DFT results

| Crystal | System | Theory | Remark | Result |
|---|---|---|---|---|
| amorphous Ga-Zn-O with Ga:Zn = 1:2 | O atom (bonded to 2 Ga and 2 Zn; 3.89 Å from the defect) at interstitial H (charge +1; as a hydroxyl; nearest metals Ga at 2.4 Å, Zn at 2.4 Å, Zn at 2.4 Å, Zn at 2.7 Å and Zn at 2.9 Å) | r²SCAN | not checked against measurements; a learned potential made the glass; includes a lasting rearrangement of the glass; without the cell's charged background, about 0.2 eV higher per unit of positive charge; with the core hole its sign may differ | O 1s BE shift (initial state only) vs. mean O BE of the defect-free film 1.01 eV; defect-induced initial-state shift in the O 1s binding energy of the same atom 0.51 eV |
| subsurface interstitial P under the Al-terminated RuAl(100) surface | 1.4 P atoms/nm², most stable site 2.15 to 4.3 Å deep | rev-vdW-DF2 | metastable, as a structure with a displaced host atom lies over 1 eV lower | vertical offset of P above the highest atoms of the clean substrate -4.16 Å; shortest P–Al distance 2.15 Å; shortest P–Ru distance 2.19 Å; q_Bader(P) -0.87 e |
| gaseous LiF | name: lithium fluoride | ωB97M-V//ωB97X-D3(BJ) | - | F 2p contribution to the orbital from which the electron is removed in vertical ionisation 98 %; r_rms (ionized orbital, vertical ionization) 0.8 Å |
| a-InGaZnO (In:Ga:Zn = 1:3:2) | O atom (bonded to 3 Ga at 1.87 to 1.89 Å), defect-free, melt-quenched sample 2 | HSE06 on r2SCAN geometries | such values missed their lab check; a learned potential made the glass | ¹⁷O quadrupolar coupling constant C_Q 6.23 MHz |
| α-PbO2-type TiO2 with 4 Te for Ti in 8 formula units | one quasi-random cell, stress-free, space group P1 | r2SCAN+rVV10 | not checked against measurements; functionals give different forms of the α-PbO2-type cell; the α-PbO2-type cell's phonons weren't tested | ⟨Ti–X⟩ bond length 1.908 Å; CN_eff(Ti) 4.8; ⟨Te–X⟩ bond length 1.977 Å; CN_eff(Te) 3.7 |
| zinc-blende Ge₀.₅Si₀.₅ | Na-for-Si substitution, best-case growth conditions for incorporation, μ_Na = -0.42 eV and μ_Si = 0 eV with the elemental standard states as zero | r2SCAN with HSE06 band edges | not checked against measurements | energy of formation for net charge 0 with the electron chemical potential at the VBM 3.55 eV; energy of formation for net charge -2 with the electron chemical potential at the VBM 5.13 eV; energy of formation for net charge -3 with the electron chemical potential at the VBM 6.30 eV; defect formation energy at mid-gap 3.55 eV |
| gas-phase dissociation MoCp2Br2 → MoCp2Br + Br | - | PBE0-D3(BJ)//ωB97X-D3(BJ) | not checked against measurements | energy required to break the bond at T = 0 K 2.38 eV |
| cluster of 5 Co atoms on Rh(111) | most stable configuration found, no reaction with the surface | GGA-PBEsol | the same calculation in r2SCAN+rVV10 missed its lab check | cluster binding energy per atom vs. separated adatoms on the surface (positive = bound) 0.62 eV; detachment energy of one atom to an isolated adatom 0.99 eV; E_f/atom, referenced to the bulk metal 0.80 eV; binding energy per atom relative to free atoms (positive = bound) 5.02 eV; energy required to break up into separate 3- and 2-atom clusters on the surface 1.24 eV |
| hydroxylated monoclinic HfO₂(-111) surface with terminal and bridging OH densities of 2.3 and 2.3 nm⁻², respectively | reaction O-Hf(NMe2)3* + O3 → O-Hf(NMe2)2(NMeCH2-OOOH)* (oxidant's insertion; following O-H* + Hf(NMe2)4 → O-Hf(NMe2)3* + HNMe2; the grafted Hf is bonded to two O of the surface), A = 1.31 nm² per surface cell | rev-vdW-DF2//r2SCAN+rVV10 | not checked against measurements | E(product) − E(separated reactants) -2.22 eV |
| CuAu-ordered Ga₀.₅Al₀.₅As | Co-for-Al substitution, ordered compound, μ_i set to the pure elements | rev-vdW-DF2 with HSE06 band edges | not checked against measurements | defect formation energy at mid-gap 2.00 eV; lowest-formation-energy charge state at midgap -1 e |
| the gas-phase dissociative ionization e⁻ + Zn(allyl)Cl → Zn(allyl)⁺ + Cl + 2 e⁻ | - | r2SCAN-D4//ωB97X-D3(BJ) | not checked against measurements | 0 K thermochemical limit for the reaction 11.53 eV |
| monolayer MoS2 on a polar monolayer of CuBiP2S6 | 2×2 on 1×1 cells, the polar layer strained to fit, as the polar layer's dipole switches from away from MoS2 to toward it | rev-vdW-DF2 with spin-orbit coupling | not checked against measurements | atom-averaged electrostatic potential shift, MoS₂ minus polar layer 0.259 V |